Pb₄P₃ [R3̄m, No. 166]
functional: r2SCAN+rVV10
net magnetic moment μ: 0.0 μB per atom

Ca₃Pd₃Al [Cmcm, No. 63]
functional: DFT-r2SCAN
net magnetic moment μ: 0.0 μB per atom